Crystal & Space group & System & Functional & Result \\
\hline
Zn2Pb2As3P & R3m & - & PBEsol & mass density 6.536 g/cm3; average distance from each atom to its closest neighbor 2.506 angstrom; a 4.148 angstrom; c-axis length 40.97 angstrom; avg. NN distance at the Zn site (4 neighbors) 2.452 angstrom \\
TiSiC2 & P63mc & -1.6% strain applied along the [0001] axis & PBEsol & calculated bandgap energy 0.97 eV \\